## Ni₂B in I4/mcm, No. 140, substitutional Ga impurity at the B site, dopant: Ga, 25%
DFT (PBEsol) results
mean density of states in a window of roughly ±0.4 eV centred on EF: 0.709 states/eV per atom

## Co₂PtCu₄ in R3m, No. 160, substitutional Ag impurity at the Cu site (site 2 of 4), -3.6% equibiaxial strain parallel to (0001), Ag doping level 25%
vdW-DF2 results
mean density of states in a window of roughly ±0.4 eV centred on EF: 0.712 states/eV per atom
near-EF spin polarization: -56.88 %
total magnetization of the cell: 3.327 μ_B
maximum atom-resolved spin moment: 1.634 μ_B

## Ge₂Si₅C₅ in Cm, No. 8
GFN1-xTB (tight binding) results
mean density of states in a window of roughly ±0.4 eV centred on EF: 0.175 states/eV per atom

## Fe₂Ni₃ in R3̄m, No. 166, substitutional Mn impurity at the Ni site (next to 12 Ni), dopant: Mn, 16.7%
DFT (r2SCAN) results
mean density of states in a window of roughly ±0.4 eV centred on EF: 0.867 states/eV per atom
near-EF spin polarization: -64.83 %
total magnetization of the cell: 18.08 μ_B
maximum atom-resolved spin moment: 3.426 μ_B

## B₃N₂P in P3m1, No. 156
r2SCAN+rVV10 results
mean density of states in a window of roughly ±0.4 eV centred on EF: 0.023 states/eV per atom

## Al₄HfZrC₅ in R3m, No. 160, neutral Al vacancy (site 4 of 4), 33 atoms/cell
DFT (PBE) results
remark: doubtful
mean density of states in a window of roughly ±0.4 eV centred on EF: 0.290 states/eV per atom

## SnSi₃Ge₄ in P3m1, No. 156, substitutional As impurity at the Ge site (site 2 of 4), site fraction 1/16
DFT (PBE) results
mean density of states in a window of roughly ±0.4 eV centred on EF: 0.135 states/eV per atom

## Ti₂NbVO₈ in Cmm2, No. 35
DFT (r2SCAN) results
mean density of states in a window of roughly ±0.4 eV centred on EF: 0.315 states/eV per atom
near-EF spin polarization: 86.09 %
maximum atom-resolved spin moment: 1.585 μ_B

## Ga2NAs in P3m1
PBE+D3 results
mean density of states in a window of roughly ±0.4 eV centred on EF: 0.114 states/eV per atom

## AuGaTe₂ in P3m1, No. 156
DFT (PBE) results
mean density of states in a window of roughly ±0.4 eV centred on EF: 0.335 states/eV per atom
VRH shear modulus G: 10.03 GPa
Young's modulus (Voigt–Reuss–Hill average): 27.84 GPa
elastic stiffness c11: 59.23 GPa
elastic stiffness c12: 45.99 GPa
elastic stiffness c13: 22.26 GPa

## HfTi3Si8 in Amm2, In substituting for Si (next to 2 Hf, 6 Si and 4 Ti), 4.17% In
revPBE results
mean density of states in a window of roughly ±0.4 eV centred on EF: 0.285 states/eV per atom

## CsMn2P2 in I4/mmm, As substituting for P, 25% As
MS2 results
mean density of states in a window of roughly ±0.4 eV centred on EF: 0.470 states/eV per atom
near-EF spin polarization: -48.55 %
total magnetization of the cell: 7.968 μ_B
maximum atom-resolved spin moment: 2.049 μ_B

## Fe₄Pt₅Ni₇ in Cmm2, No. 35, substitutional Ir impurity at the Pt site (site 4 of 4), dopant: Ir, 20%
DFT (PBEsol) results
mean density of states in a window of roughly ±0.4 eV centred on EF: 0.990 states/eV per atom
near-EF spin polarization: -34.39 %
maximum atom-resolved spin moment: 3.031 μ_B

## ScCoTe in P-43m, neutral Te-on-Sc antisite (10-fold site), 24-atom cell
DFT (PBEsol) results
remark: doubtful: the average over energy may be far from the value at the Fermi level itself, and can even change the other way
mean density of states in a window of roughly ±0.4 eV centred on EF: 0.373 states/eV per atom

## CaCuP in P6₃/mmc, No. 194, substitutional Pb impurity at the Cu site, site fraction 1/8
DFT (PBEsol) results
mean density of states in a window of roughly ±0.4 eV centred on EF: 0.286 states/eV per atom

## Ti2C in Fd-3m, neutral C interstitial, 24-atom cell
vdW-DF-C09 results
mean density of states in a window of roughly ±0.4 eV centred on EF: 0.512 states/eV per atom